With PBEsol, we obtain for Lu₄C₃ (space group I4̄3d, no. 220) (on the lattice of Sc4C3) a lowest optical-branch frequency at the BZ center (negative for an imaginary mode) of 89.95 cm^-1.